1. BaS (space group P63/mmc), (11-20) surface, 10.9 Å film: DFT (PBE) ionization potential (IP) 3.95 eV; vs experiment: BaS (cubic, Fm-3m): ionisation energy = 4.9 eV (298 K, photoelectric threshold)
2. Al4GeO8 (space group C2/m), (001) surface, 22.9 Å film: DFT (PBEsol) ionization potential (IP) 6.71 eV